Computed values

crystal  space group  system  functional  remark  result
LaYInGa  F4̄3m, no. 216  (110) surface plane, 5.3 Å slab  MACE-MPA-0 (machine-learned potential)  -  surface energy 0.7 J m-2
PtSbAs  P2₁3, no. 198  -  LDA  -  calculated HOMO-LUMO gap 0.000 eV
Cs₂PbSbH  P2₁/m, no. 11  -  PET-MAD-S 1.6 (machine-learned potential)  -  min. optical phonon freq. at Γ (imag. as negative) 26.94 cm⁻¹
rubidium oxide (Rb₂O)  -  thin film exposing the (101̄0) face, around 14 angstroms thick, outermost rubidium swapped out for cesium  r²SCAN  -  ionisation energy 1.8 eV
NdP5  P21/m  (001) surface, 5.2 Å film  r²SCAN  -  ionisation energy 4.6 eV
Cu₂HfSe₂Te  C2/m, no. 12  (110) surface plane, 7.7 Å slab  r²SCAN+rVV10  -  electron affinity χ 4.1 eV
LaAuZn₂Si  Imm2, no. 44  -  GGA-PBEsol  without LO-TO splitting  highest Γ-point phonon frequency 315 cm⁻¹
Hf3TaPt4Si4  Pm  -  r²SCAN  -  avg. distance from Hf to its 15 NNs 3.020 Å; avg. distance from Ta to its 15 NNs 3.006 Å
Y₈Si₅As  I4̄, no. 82  neutral Y vacancy (V_Y) (site 2 of 2), 28 atoms per supercell  HSE  -  electronic density of states near the Fermi level (within about 0.4 eV) 0.264 states/eV per atom
Al₆Ge₅  R3̄c, no. 167  Cr substitutional on Al (Cr_Al), 1/24 substitution  PBE0  doubtful  calculated largest gap near E_F 0.750 eV; calculated HOMO-LUMO gap 0.750 eV
Tl₂PbHfS₄  C2/c, no. 15  neutral Hf antisite on the Pb site (Hf_Pb), 32 atoms per supercell  GGA-PBEsol  doubtful: the moment doesn't fit the electron count, so bands are partly filled on this k-mesh  net spin magnetisation per cell 0.549 μB; largest single-site spin moment (m_max) 0.135 μB
Cu₂CdGeTe₄  I4̄2m, no. 121  Au substitutional on Cu (Au_Cu), x_Au = 6.25%  HSE  -  calculated largest gap near E_F 0.684 eV; calculated HOMO-LUMO gap 0.684 eV
Mg₂Y₂Cu  Ibam, no. 72  (100) surface plane, 6.4 Å slab  GGA-PBEsol  -  surface energy 1.2 J m-2
Ba₂CrNbO₆  Fm3̄m, no. 225  Zn substitutional on Cr (Zn_Cr), 1/4 substitution  mBEEF  not the ground state  net spin magnetisation per cell 8 μB; largest single-site spin moment (m_max) 2.630 μB
InAl₅P₂Sb₄  P1, no. 1  neutral O interstitial (Oᵢ), 36-atom supercell, referenced to the pure elements  OFR2  doubtful: it includes the strain energy of another functional's geometry  defect formation enthalpy ΔH_f -2.7 eV
La₃Ni₇Cu₂  C2/m, no. 12  (100) surface plane, 12.3 Å slab  r²SCAN  -  calculated energy gap 0.0 eV